bare W(110), surface W atom (bonded to 10 W, and to Al of the adsorbate; level with the adsorbate-free surface's top heavy atom; W-W 2.65 to 3.27 Å, W-adsorbate Al 2.66 Å; one of 2 alike) beside the adsorbed product of the step AlCl3 → AlCl2* + Cl*, coverage 0.88 per nm²; PBEsol ΔSCF on r2SCAN+rVV10 geometries (remark: its lab check passed, but had no case like this; the product may have lower forms); W 4f7/2 core-level binding energy (CLBE, Fermi-level reference, aligned to one measured peak) 30.92 eV; W 4f7/2 binding energy shift relative to the substrate peak -0.47 eV